Computed values

When the reaction O-H* + HfCp(NMe2)3 → O-Hf(C5H5)(NMe2)2* + HNMe2 (HfCp(NMe2)3 = (cyclopentadienyl)tris(dimethylamido)hafnium) at a full inhibitor layer of 1-octanethiol (bound by OctSH + OH* → C8H17S* + H2O; 4.2 per nm²) on a-HfO2 (6.7 OH/nm²) (in-plane cell area 1.19 nm², pressure of the gas 10 Pa) is calculated with transition-state theory on rev-vdW-DF2//r²SCAN+rVV10 (remark: not checked against measurements; from a constrained structure, not a true saddle; one patch of a glass that a learned potential made; the final products' energy is unknown; with estimated vibrations), the log10 of the net rate per site in s⁻¹ at 150 °C, ignoring competing reactions is -155.7, the log10 of the net rate per site in s⁻¹ at 250 °C, ignoring competing reactions is -127.3 and the log10 of the net rate per site in s⁻¹ at 350 °C, ignoring competing reactions is -108.0.